Calculated properties

formula	space group	case	functional	remark	result
alpha-quartz GeO2	P3121	Zr on Ge's site	DD-RSH-CAM	less sure for a partly filled d or f shell; a charge may not be stable; the carriers may be the host's own; the host's gap may be too wide	transition level above valence band (+2/+1) 2.17 eV; transition level below conduction band (+2/+1) 6.50 eV
a vacancy of S beside a vacancy of S across the layer in free-standing monolayer 1T-ZrS2	-	-	rev-vdW-DF2	a shallow level, mostly set by the cell's size; depends on the cell's size; such values missed their lab check	transition level above valence band (+2/+1) 0.62 eV; transition level below conduction band (+2/+1) 0.52 eV; transition level relative to the vacuum level (+2/+1) -5.97 eV
W replacing one Se atom in an isolated Janus WSSe monolayer of 2H type	-	-	r2SCAN+rVV10	such values missed their lab check	transition level above valence band (0/-1) 1.69 eV; transition level below conduction band (0/-1) 0.16 eV; transition level relative to the vacuum level (0/-1) -3.98 eV
4H-SiC	P63mc	interstitial F (F(i))	r2SCAN with HSE06 band edges	a lower state may be missing; the host's gap may be too narrow	transition level above valence band (+1/-1) 0.99 eV; transition level below conduction band (+1/-1) 2.15 eV
Hf monovacancy in a freestanding 1T-phase HfS2 monolayer	-	-	dielectric-dependent range-separated hybrid r2SCAN	the same atoms are lower as another defect; such values missed their lab check	transition level above valence band (+2/0) 0.65 eV; transition level below conduction band (+2/0) 2.41 eV; transition level relative to the vacuum level (+2/0) -6.85 eV
monoclinic HfO2	P21/c	interstitial Hf, net spin 1 μB at charge +1 and 0 μB at charge 0, in a metastable form at charge +1	DFT (r2SCAN)	this method missed its lab check	transition level above valence band (+1/0) 3.82 eV; transition level below conduction band (+1/0) 0.76 eV
t-ZrO2	-	interstitial Ar (Ar(i))	G0W0@r2SCAN + r2SCAN relaxation energies	a lower state may be missing; the carriers may be the host's own; an unsure finite-size correction; the host's gap may be too narrow; the carriers probably lie mostly on the host's atoms; a doubtful quasiparticle; not converged with the cell's size; not checked against measurements	transition level above valence band (+4/+2) 1.45 eV
zinc-blende ZnS	-	interstitial H (H(i)), most stable configuration of each charge state	DD-r2SCAN	not checked against measurements	transition level above valence band (+1/-1) 2.42 eV; pressure coefficient of the transition level's height above the valence band (+1/-1) -32 meV/GPa; pressure coefficient of the transition level's depth below the conduction band (+1/-1) 93 meV/GPa